Ca2Rh4ZnGa3 in #115
functional: r²SCAN
width of the hyperbolic frequency range: 0.00 eV
mean ε2 over 800–2500 nm (interband only, no Drude term): 44

ordered CaMg0.5Zn4.5 in #166
functional: r²SCAN
width of the hyperbolic frequency range: 0.00 eV
mean ε2 over 800–2500 nm (interband only, no Drude term): 56